First-principles data

| crystal | symmetry | case | theory | remark | net magnetic moment μ [μ_B/atom] |
|---|---|---|---|---|---|
| orthorhombic V-Ni compound V₂Ni₃ | Cmcm, no. 63 | (001) surface, d_slab = 8.2 Å | DFT (r2SCAN) | doubtful | 0.47 |
| tetragonal Sr₂Cu₂CoO₂S₂ | I4/mmm, no. 139 | (100) surface, d_slab = 5.7 Å | DFT (r2SCAN) | - | 0.32 |
| monoclinic Fe-Ni compound Fe₃Ni₈ | C2/m, no. 12 | - | DFT (r2SCAN) | - | 1.30 |
| cubic AgCo₄MnSe₈ (silver cobalt manganese selenide) | F4̄3m, no. 216 | - | hybrid DFT (HSE06) | - | 0.29 |